formula, space group, system, theory, remark, result
ZnAlPS, R3m, -, PET-MAD-S 1.6+D3(BJ) (machine-learned potential), -, Voigt–Reuss–Hill shear modulus 41.93 GPa; polycrystalline Young's modulus (Hill) 106.9 GPa; C11 143.1 GPa; C12 50.36 GPa; C13 41.93 GPa; C33 155.3 GPa
TaW3Se8, Pmm2, "neutral Se vacancy (site 3 of 4), 24-atom cell", DFT (LDA), -, mean density of states in a window of roughly ±0.4 eV centred on EF 0.192 states/eV per atom
AlAsGaP, P3m1, -, DFT-r2SCAN, -, formation energy per atom -0.58 eV per atom
CoCuNiTi, -, "(110)-oriented film, thickness ≈ 8 Å, Al substituted for the outermost Cu", DFT-HSE06, -, electron work function 4.58 eV
Co5Mn6Pt(001) surface, Immm, slab thickness = 6.1 Å, DFT-PBEsol, -, electron work function 4.70 eV
Ag5Zr(110) surface, P4/mmm, slab thickness = 8.3 Å, PET-MAD-S 1.6 (machine-learned potential), -, γ_surf 1.22 J m-2
GdP5(001) surface, P21/m, slab thickness = 10.4 Å, DFT-PBEsol, -, average nearest-neighbor distance 2.292 Å
AgCu3In4Mg4Zr4, P-43m, -, PET-OMAD-S (machine-learned potential), -, ν_VRH 0.357; longitudinal sound velocity vl (polycrystalline) 4.284 km s⁻¹; transverse elastic wave velocity in the polycrystal 2.020 km s⁻¹; elastic Debye temperature θD 254.1 K
Co5Fe, Cmmm, -, DFT-r2SCAN, -, magnetic moment per atom 1.98 μB/atom
NbSe2, P63/mmc, "P substituting for Se (site 2 of 2), 1 in 32", PET-MAD-S 1.6 (machine-learned potential), doubtful: it includes the strain energy of another functional's geometry, substitution energy E_sub 1.13 eV
N4NbTiZr2, P-6m2, "neutral N monovacancy (7-fold site), relative to the pure elements, supercell of 72 atoms", SevenNet-l3i5 (machine-learned potential), -, ΔEf 2.51 eV
ordered CdS0.5Se0.5, I-42d, -, DFT-HSE06, -, calculated band gap 1.79 eV